clean Cu(100) surface, reaction Ru(tmm)(CO)3 → C7H5O3Ru* + H* (by C-H scission; Ru(tmm)(CO)3 = tricarbonyl(trimethylenemethane)ruthenium), cell footprint 1.01 nm², gas pressure set to 10 Pa | transition-state theory on rev-vdW-DF2//r²SCAN+rVV10 (remark: this method missed its lab check on sticking probabilities; the adsorbed molecule has a nearly broken bond) | Arrhenius activation energy of the reaction from the adsorbed state at 250 °C: 1.53 eV | log k (base 10, k in s⁻¹) for the surface reaction from the adsorbed state at 250 °C: -2.0
Si(110) surface with each topmost Si atom capped by one hydrogen atom, reaction Si-H* + MoOCl4 → Si-Cl* + MoHOCl3, cell footprint 1.25 nm², gas pressure set to 10 Pa | transition-state theory on r²SCAN+rVV10 (remark: this method missed its lab check on sticking probabilities; an electron probably moves on adsorption; the path was followed in a higher electronic state; with estimated vibrations) | log10 of the net rate per site in s⁻¹ at 150 °C, ignoring competing reactions: -10.4 | log10 of the net rate per site in s⁻¹ at 250 °C, ignoring competing reactions: -8.5 | log10 of the net rate per site in s⁻¹ at 350 °C, ignoring competing reactions: -7.2 | log10 of the net rate per site in s⁻¹ at 450 °C, ignoring competing reactions: -6.2
bare TiC(100), tetrakis(dimethylamido)hafnium adsorbed on a full inhibitor layer of butanethiol (bound by BuSH → C4H9S* + H*; 2.5 per nm²), 1.21 nm² cell | rev-vdW-DF2//r²SCAN+rVV10 (remark: not checked against measurements) | molecular adsorption energy (negative if bound): -0.82 eV
a-HfO$_2$ with an OH site density of 6.7 sites/nm², HfCl4 adsorbed on a full inhibitor layer of dichlorodimethylsilane (bound by SiMe2Cl2 + H* → SiC2H6Cl* + HCl; 3.3 per nm²), less one molecule per cell,, simulation cell cross-section 1.19 nm² | transition-state theory on rev-vdW-DF2//r²SCAN+rVV10 (remark: not checked against measurements; one patch of a glass that a learned potential made; with estimated vibrations) | Arrhenius E$_a$ for molecular desorption at 250 °C: 0.86 eV | 150 °C rate constant for desorption as the intact molecule, as log10(k/s⁻¹): 7.7 | 250 °C rate constant for desorption as the intact molecule, as log10(k/s⁻¹): 9.6 | 350 °C rate constant for desorption as the intact molecule, as log10(k/s⁻¹): 10.9
a-SiO$_2$ with an OH site density of 4.1 sites/nm², reaction [C8H17O3P]H* + MoO2Cl2 → [C8H17O3P]MoO2Cl* + HCl at a full inhibitor layer of octylphosphonic acid (bound by OctPO3H2 + OH* → PC8H18O3* + H2O; 4.1 per nm²), simulation cell cross-section 1.45 nm² | HSE06-D3(BJ)//r²SCAN+rVV10 (remark: not checked against measurements; an unconfirmed saddle; one patch of a glass that a learned potential made; the slab has a lower form) | E$_{TS}$ relative to the separated reactants: 0.34 eV | activation energy E$_a$ referenced to the adsorbed state: 0.93 eV
bare TiN(100), reaction [C6H5O3P]H* + MoCl5 → [C6H5O3P]MoCl4* + HCl at a full inhibitor layer of phenylphosphonic acid (bound by PhPO3H2 → PC6H6O3* + ½ H2; 4.5 per nm²), less one molecule per cell,, 1.78 nm² cell, gas at 10 Pa | transition-state theory on optB88-vdW//r²SCAN+rVV10 (remark: not checked against measurements; an unconfirmed saddle; each molecule is taken to wait as the bound ion; the adsorbed precursor is ionized, so this holds only at about one per cell; with estimated vibrations) | log k (base 10, k in s⁻¹) for the surface reaction from the adsorbed state at 400 °C: -5.2
bare Ru(0001), reaction CoCp2 → C10H9Co* + H* (by C-H scission; CoCp2 = bis(cyclopentadienyl)cobalt) at a full inhibitor layer of acetylacetone (enol) (bound by Hacac → C5H7O2* + ½ H2; 2.5 per nm²), 1.57 nm² cell | optB88-vdW//r²SCAN+rVV10 (remark: not checked against measurements; an unconfirmed saddle; the inhibitors move aside, over an unknown barrier) | E$_{TS}$ relative to the separated reactants: -0.05 eV | activation energy E$_a$ referenced to the adsorbed state: 1.06 eV | ΔE‡ shift of the TS level by the inhibitor (inhibited − uninhibited, best site on each): 1.23 eV
a-Al$_2$O$_3$ with an OH site density of 7.2 sites/nm², reaction O-H* + InCp → O-In* + CpH (InCp = (cyclopentadienyl)indium) at a full inhibitor layer of (dimethylamino)trimethylsilane (bound by SiMe3(NMe2) + H* → SiC3H9* + C2H7N; 2.7 per nm²), less one molecule per cell,, simulation cell cross-section 1.11 nm² | r²SCAN+rVV10 (remark: not checked against measurements; one patch of a glass that a learned potential made; the slab has a lower form) | E$_{TS}$ relative to the separated reactants: -0.02 eV | activation energy E$_a$ referenced to the adsorbed state: 0.85 eV | ΔE‡ shift of the TS level by the inhibitor (inhibited − uninhibited, best site on each): 0.12 eV | reaction energy before product desorption, relative to the separated reactants: -1.15 eV | net reaction energy with reactants and products at infinite separation: -0.55 eV
non-crystalline Si$_3$N$_4$ with 4.3 surface NH$_2$ and 4.3 surface NH per square nanometer, reaction N-H* + Cu(dmap)2 → N-Cu(dmap)* + Hdmap (Cu(dmap)2 = bis(1-dimethylamino-2-propoxo)copper), simulation cell cross-section 2.33 nm² | optB88-vdW//r²SCAN+rVV10 (remark: r2SCAN+rVV10 missed its lab check on barriers; its edge-sharing tetrahedra may be unusually reactive; one patch of a glass that a learned potential made; the slab has a lower form) | activation energy E$_a$ referenced to the adsorbed state: 0.74 eV | E$_{TS}$ relative to the separated reactants: -0.74 eV
hydroxylated hexagonal La$_2$O$_3$(0001) (10.0 OH/nm²), reaction O-H* + MoCl5 → O-MoCl4* + HCl at a full inhibitor layer of aniline (bound by aniline + OH* → C6H6N* + H2O; 3.3 per nm²), less one molecule per cell,, cell footprint 1.20 nm², gas pressure set to 10 Pa | transition-state theory on HSE06-D3(BJ)//r²SCAN+rVV10 (remark: not checked against measurements; from a constrained structure, not a true saddle; other bonds change too; the adsorbed precursor is ionized, so this holds only at about one per cell; the slab has a lower form; the surface has many forms, and lower ones may exist; the true top may be higher; with estimated vibrations) | log10 of the net rate per site in s⁻¹ at 250 °C, ignoring competing reactions: 4.1 | log10 of the net rate per site in s⁻¹ at 400 °C, ignoring competing reactions: 4.1 | log10 of the net rate per site in s⁻¹ at 550 °C, ignoring competing reactions: 4.0
clean W(110) surface, reaction Hf(NEtMe)4 → Hf(NEtMe)3* + NEtMe* (Hf(NEtMe)4 = tetrakis(ethylmethylamido)hafnium) at a full inhibitor layer of aniline (bound by aniline → C6H6N* + ½ H2; 2.7 per nm²), simulation cell cross-section 1.48 nm² | optB88-vdW//r²SCAN+rVV10 (remark: not checked against measurements; from a constrained structure, not a true saddle; the inhibitors move aside, over an unknown barrier) | E$_{TS}$ relative to the separated reactants: 2.18 eV | activation energy E$_a$ referenced to the adsorbed state: 3.41 eV | ΔE‡ shift of the TS level by the inhibitor (inhibited − uninhibited, best site on each): 4.86 eV
wurtzite CoO(0001) with 5.7 bridging OH per nm² (a model of cobalt's native oxide), reaction HfCl4 → HfCl3* + Cl* at a full inhibitor layer of 3-hexyne (bound by hexyne + H* → C6H11*; 2.8 per nm²), less one molecule per cell,, 1.40 nm² cell | optB88-vdW//r²SCAN+rVV10 (remark: not checked against measurements; this method nearly closes the oxide's gap) | E$_{TS}$ relative to the separated reactants: -2.73 eV | activation energy E$_a$ referenced to the adsorbed state: 0.20 eV | ΔE‡ shift of the TS level by the inhibitor (inhibited − uninhibited, best site on each): -0.17 eV | reaction energy before product desorption, relative to the separated reactants: -2.81 eV
amorphous MoO3 with 4.1 OH per nm² (a model of molybdenum's native oxide), reaction O-H* + MoCl5 → O-MoCl4* + HCl at a full inhibitor layer of butylphosphonic acid (bound by BuPO3H2 + OH* → PC4H10O3* + H2O; 3.4 per nm²), less one molecule per cell,, 1.46 nm² cell | optB88-vdW//r²SCAN+rVV10 (remark: not checked against measurements; includes a rearrangement of the surface; one patch of a glass that a learned potential made; the reference layer relaxed to a lower form) | net reaction energy with reactants and products at infinite separation: -0.18 eV
bare NiSi(010), in the setting Pnma, whose b is the shortest axis, reaction MoCl5 → MoCl4* + Cl* at a full inhibitor layer of (dimethylamino)trimethylsilane (bound by SiMe3(NMe2) → SiC5H14N* + ½ H2; 0.9 per nm²), 1.13 nm² cell, gas at 10 Pa | transition-state theory on r²SCAN+rVV10 (remark: not checked against measurements; an unconfirmed saddle; the slab has a lower form; with estimated vibrations) | Arrhenius activation energy of the reaction from the adsorbed state at 400 °C: 0.56 eV | log10 of the prefactor of the reaction from the adsorbed state in s⁻¹ at 400 °C: 13.2 | log k (base 10, k in s⁻¹) for the surface reaction from the adsorbed state at 400 °C: 9.0 | lg(r$_f$ / s⁻¹) per site, reverse reaction excluded, T = 400 °C: 4.1
clean Mo(110) surface, reaction C8H20NSi* → CH2* + C7H18NSi* at a full inhibitor layer of butyl(dimethylamino)dimethylsilane (bound by SiMe2(nBu)(NMe2) → SiC8H20N* + ½ H2; 2.0 per nm²), simulation cell cross-section 1.54 nm² | transition-state theory on optB88-vdW//r²SCAN+rVV10 (remark: r2SCAN+rVV10 missed its lab check on layers' densities and losses; an unconfirmed saddle; with estimated vibrations) | Arrhenius activation energy E$_a$,f of the forward step, T = 250 °C: 0.41 eV | log10 k$_{fwd}$ (k$_{fwd}$ in s⁻¹) at 250 °C: 9.5 | lg(r$_f$ / s⁻¹) per site, reverse reaction excluded, T = 250 °C: 9.5
clean Rh(111) surface, reaction HfCl4 → HfCl3* + Cl* at a full inhibitor layer of (dimethylamino)trimethylsilane (bound by SiMe3(NMe2) → SiC5H14N* + ½ H2; 2.0 per nm²), cell footprint 0.99 nm², gas pressure set to 10 Pa | transition-state theory on r²SCAN+rVV10 (remark: not checked against measurements; from a constrained structure, not a true saddle; r2SCAN+rVV10's magnetism here may be an artefact; the inhibitors move aside, over an unknown barrier; the product can fall back, so it assumes a further step that takes 1 s; the rate leaves out the wait in a deeper state, so may be far too fast; the top may be a constrained point on the way into the layer; with estimated vibrations) | log10 of the net rate per site in s⁻¹ at 150 °C, ignoring competing reactions: 1.2 | log10 of the net rate per site in s⁻¹ at 250 °C, ignoring competing reactions: 0.4 | log10 of the net rate per site in s⁻¹ at 350 °C, ignoring competing reactions: -1.5